Simulation summary

Compound; Symmetry; Case; Theory; Remark; Result
Y3AsO7; Cmcm; electrons as charge carriers; HSE06 + spin-orbit coupling; -; "thermopower at room temperature for a doping level of 1e+18 cm⁻³ -441 uV/K; thermopower at room temperature for a doping level of 1e+19 cm⁻³ -248 uV/K; thermopower at room temperature for a doping level of 1e+20 cm⁻³ -90 uV/K; thermopower at room temperature for a doping level of 1e+21 cm⁻³ -26 uV/K"
WNa6P4; P6_3mc; -; DFT (r2SCAN); -; effective LO phonon energy ħω_LO 32 meV
MoAl2Sr3O9; P-3m1; -; r2SCAN + spin-orbit coupling; -; intrinsic carrier density at 900 K 2.2e+16 cm^-3
Mn5B3; I4/mcm; -; DFT (r2SCAN); -; "root mean square atomic displacement (Mn, ∥ c, 298 K) 0.057 Å; rms displacement of Mn perpendicular to c at 298 K 0.053 Å; root mean square atomic displacement (B, ∥ c, 298 K) 0.074 Å; rms displacement of B perpendicular to c at 298 K 0.063 Å"
Ba2OS; Pmn2_1; -; r2SCAN and r2SCAN+rVV10; -; "clamped-ion dielectric permittivity ε(∞) 4.27; ionic permittivity 12.8; refractive index 2.07; linear birefringence 0.013; reflectivity below the band gap 0.121; electronic polarizability α_e 13.4 Å³ per formula unit"
Bi2GdO4Br; P4/mmm; at 600 K; DFT (r2SCAN); -; "median group velocity v_g of the heat carriers in the direction of maximum thermal conductivity 1.9 km s⁻¹; median lifetime of the phonons responsible for heat conduction along the easiest heat-flow direction 6.5 ps"
monoclinic wolframite-type copper(II) tungstate; P2/c; -; DFT (r2SCAN); -; net magnetization 0.00 μB/atom
CdAg2SiSe3S; Cm; -; HSE06 + spin-orbit coupling; -; intrinsic Seebeck coefficient at 900 K -593 uV/K
orthorhombic perovskite praseodymium gallate; -; at 300 K; DFT (r2SCAN); -; "median mean free path (MFP) of heat-conducting phonons 44 nm; median v_g (heat carriers) 3.0 km s⁻¹; median τ_ph (heat carriers) 13 ps"
MnAg2GeTe4; I-42m; -; r2SCAN+rVV10; -; "computed smallest direct band-gap energy E_g,dir 0.30 eV; computed E_g (with SOC) 0.15 eV"
A15 SnMo3; -; -; DFT (r2SCAN); -; bulk resistivity at room temperature 18.0 uOhm cm
Ba4BiPO; I4mm; -; r2SCAN + spin-orbit coupling; The undoped crystal's own electrons and holes change the coefficient by 10 μV/K or more up to 10¹⁸ per cm³ at 600 K and up to 10¹⁹ at 900 K, and the second set's often at heavier doping and lower temperature too. Those values hang on the gap, and on giving electrons and holes the same relaxation time. r2SCAN usually makes a gap too narrow. HSE06 gives these bands a gap of 0.69 eV; "Seebeck coefficient at zero doping and 300 K with 1/τ(E) ∝ DOS(E) -157 uV/K; Seebeck coefficient at zero doping and 600 K with 1/τ(E) ∝ DOS(E) -123 uV/K; Seebeck coefficient at zero doping and 900 K with 1/τ(E) ∝ DOS(E) -102 uV/K"
perovskite OsNaO3; -; at 600 K; DFT (r2SCAN); -; "κ_ph 4.7 W/mK; lattice thermal conductivity κ_l in the absence of isotopic disorder 4.7 W/mK; lattice contribution to the thermal conductivity with 100 nm grains 4.0 W/mK; lattice thermal diffusivity 1.3 mm²/s; volumetric specific heat at constant volume 3.57 MJ/(m³ K); heat-capacity-weighted anharmonic phonon linewidth as a percentage of frequency 4.1"
Si2Se; Cmcm; electrons as charge carriers; r2SCAN + spin-orbit coupling; The undoped crystal's own electrons and holes change the coefficient by 10 μV/K or more up to 10¹⁹ per cm³ at 300 K, up to 10¹⁹ at 600 K and up to 10²⁰ at 900 K, and the second set's often at heavier doping and lower temperature too. Those values hang on the gap, and on giving electrons and holes the same relaxation time. r2SCAN usually makes a gap too narrow. HSE06 gives these bands a gap of 0.50 eV; "thermopower at 600 K for a doping level of 1e+18 cm⁻³ -26 uV/K; thermopower at 600 K for a doping level of 1e+19 cm⁻³ -73 uV/K; thermopower at 600 K for a doping level of 1e+20 cm⁻³ -122 uV/K"
GaNa2KO3; Pnma; -; DFT (r2SCAN); -; "avg. on-site spring constant k of K 50 N/m; avg. on-site spring constant k of Na 64 N/m; avg. on-site spring constant k of Ga 371 N/m; avg. on-site spring constant k of O 172 N/m"
Gd2Mo3O12 (gadolinium molybdate); C2/c; -; DFT (r2SCAN); without LO-TO splitting; highest-frequency Γ mode without LO–TO splitting 929 1/cm